[PBEsol on r²SCAN+rVV10 geometries] isolated slab with 6 metal-atom layers built from bulk ferroelectric Pca21 Hf0.5Zr0.5O2 in the (100) orientation, polar along c, Hf and Zr ordered in alternate layers, after adsorption of 2 NH3 on each face of the 26 Å² cell (remark: not checked against measurements; sensitive to the arrangement of H): vacuum level step across the film (positive-polarization side minus negative-polarization side) = -0.29 eV
[r²SCAN on r²SCAN+rVV10 geometries] isolated slab with 6 metal-atom layers built from bulk ferroelectric Pca21 HfO2 in the (001) orientation, 4 H2O added per 26 Å² cell on each of the two surfaces, polar c axis, (+) and (−) faces those of the as-cut slab (remark: not checked against measurements; the film left that phase as it relaxed, and what it became depends on the search; some molecules are loosely bound and turn easily; sensitive to the arrangement of H): vacuum level step across the film (positive-polarization side minus negative-polarization side) = -1.55 eV
[r²SCAN+rVV10] isolated slab with 8 metal-atom layers built from bulk ferroelectric Pca21 ZrO2 in the (011) orientation, 38 Å² surface cell with 1 × (3 O removed, 2 N substituted in) on each side, polar along [001] (remark: not checked against measurements): vacuum level step across the film (positive-polarization side minus negative-polarization side) = -0.56 eV